1. O-terminated TiN(111) (1 ML of O on the sites of the next N layer, with H on one third of the O atoms), C atom (bonded to 3 H and In; one of 3 alike) of intact adsorbed InMe3, coverage 1.08 × 10¹⁴ cm⁻²: r²SCAN ΔSCF on r²SCAN+rVV10 geometries (remark: not checked against measurements; an idealized termination) initial-state part of the C 1s shift (relative to C bonded to 3 H and In in gaseous InMe3, after adding the adsorbate-free surface's work function) -0.51 eV
2. Ru(0001) (clean surface), C atom (bonded to 3 H and C) of intact adsorbed acetic acid, coverage 0.99 × 10¹⁴ cm⁻²: r²SCAN ΔSCF on r²SCAN+rVV10 geometries (remark: not checked against measurements) initial-state part of the C 1s shift (relative to C bonded to 3 H and C in gaseous AcOH, after adding the adsorbate-free surface's work function) 1.16 eV